First-principles data

r2SCAN+rVV10 gives tetragonal Pb₈Te (I4/mmm) an elongation ratio of the Wulff shape of 1.05, a flatness of the equilibrium crystal shape of 1, an area-weighted mean surface energy from the Wulff construction of 0.44 J/m^2, a ΔEf (5 nm particle) of 0.091 eV/atom and a particle sphericity from the Wulff construction of 0.98.
r2SCANh gives triclinic NaAg₁₅Cd₈Si₈S₃₂ (P1) an atomic volume of 22.4 Å^3/atom.
r²SCAN gives the (012) facet of triclinic Ag₁₆Cu₈PtO₄(PO₄)₇ (P1) a surface energy per unit area of 0.46 J/m^2.
r2SCAN+rVV10 predicts that K3Ag3As2 (R-3m) has a hydrogenic donor ionization energy ED of 38.6 meV, an orbit radius of a donor electron in the hydrogenic model of 15.0 angstrom and an ε_static (point-charge screening) of 11.8.
r2SCAN+rVV10 gives the (131̄) facet of monoclinic Ga₅As₃Te₃ (Cm) a surface energy per unit area of 0.71 J/m^2.
r²SCAN gives the (110) facet of L21 ScAu₂In a workfunction of 4.23 eV.
HSE predicts that AgCu2PS4 (Pmn21) has a ΔEf of -0.37 eV/atom.
r²SCAN gives ScTaB3 (Cmcm) an atomic volume of 10.4 Å^3/atom.
RPBE gives the (001) facet of orthorhombic BaMg₅Ga₃ (Cmcm) (slab: large) an energy of oxygen adsorption with the revised Perdew–Burke–Ernzerhof (RPBE) functional of -1.70 eV.
HSE gives rhombohedral AlSiS (R3̄m) a theoretical band gap of 1.56 eV.
HSE06+D3 gives tetragonal Zn₂GeTe₄ (I4̄) a ΔEf of -0.30 eV/atom.
r2SCAN+U gives triclinic Ca₃MgFe₂(CO₃)₆ (P1̄) a ΔEf of -2.18 eV/atom.
r2SCAN+U ΔSCF gives monoclinic TlLaP₂S₆ (P2₁/c) a Stokes shift ΔS for Ce³⁺ ions of 0.52 eV.
G0W0 from r2SCAN (with r2SCAN's spin-orbit coupling added) gives tetragonal Zn₂SnGeP₄ (I4̄) a theoretical Eg^dir (G0W0+SOC) of 1.98 eV and a theoretical G₀W₀+SOC gap difference Eg(direct) − Eg(fundamental) of 0.07 eV.
r²SCAN predicts that rhombohedral KZrS₂ (R3̄m) has a rigidity modulus of 39 GPa and an elastic modulus of 96 GPa.
r2SCAN+rVV10 gives monoclinic Sc₃NiSi₃ (C2/m) (face: (0 0 1)) an E_surf of the energetically most favourable (001) termination of 1.60 J/m^2 and a (001) work function for the energetically most favorable termination of 3.70 eV.